Calculated properties

At the PET-OMAD-S (machine-learned potential) level, a (001)-oriented C49 HfGe2 surface (3.8 Å thin film) shows an E_surf of 1.38 J/m2.